DFT results

Crystal & System & Theory & Remark & Bader charge of Mo (ground state) [e] & Bader charge of Mo (with the core hole, counting its charge) [e] \\
\hline
Mo(110)-(2×1) with 0.5 ML of O in threefold hollow sites & surface Mo atom (bonded to 2 O and 10 Mo, and to F of the adsorbate; 1.1 Å below the adsorbate-free surface's top heavy atom; one of 2 alike) beside reacted XeF2 (split into Xe (with no bond to the surface) and 2 × F (on Mo)), coverage 0.89 × 10¹⁴ cm⁻² & r²SCAN on r²SCAN+rVV10 geometries & other products may be lower & 0.77 & 0.31 \\